Calculated properties

formula; symmetry; functional; result
tetragonal Al5Cu3Pt2; P4/mmm; DFT-r2SCAN; bulk modulus B0 156 GPa
trigonal CMoNTi; P3m1; DFT-PBE; "a-axis lattice constant 2.935 Å; cell length c 11.05 Å; mass density 6.841 g/cc; avg. NN distance rNN 2.161 Å"